Formula	Symmetry	System	Method	Result
Co	P6$_3$/mmc, hexagonal	H at a vacancy trap site, ferromagnetic phase, 5 Co in the first coordination shell of H	RPBE	minimum H-Co distance 1.79 angstrom; off-center displacement of H from the vacancy at the nearest ideal Co site 1.62 angstrom
interstitial H at the Σ3 (112)[1-10] symmetric tilt grain boundary in fluorite CoSi2	-	0.96 solute atoms per nm²	r²SCAN	minimum H-Co distance 1.52 angstrom; minimum H-Si distance 1.79 angstrom; q$_{Bader}$(H solute) -0.37 e; grain boundary expansion relative to the clean boundary, measured along the boundary normal 0.02 angstrom